According to a search for surface states (r2SCAN+rVV10), ordered PbTe0.5S0.5 (space group R-3m) has a theoretical band gap narrowing due to unoccupied surface states of 0.00 eV, a theoretical in-gap extent of occupied surface states above the bulk VBM of 0.00 eV and a theoretical total extent of surface states into the band gap of 0.00 eV.
At the HSEsol level, Cu7 In8 Na1 Te16 (space group I-4) shows a theoretical energy gap of 1.10 eV.
At the r2SCAN meta-GGA level, Ba4 Ir1 O6 (space group R-3c) shows a density ρ of 7.25 g/cm³, a signed distance to the hull of all other phases (positive above) of -9 meV per atom and an energy of cohesion of 5.32 eV/atom.
According to r2SCAN+rVV10, ordered Ba0.5Ca0.5Te (space group R-3m) has an average volume per atom of 37.3 Å3/atom.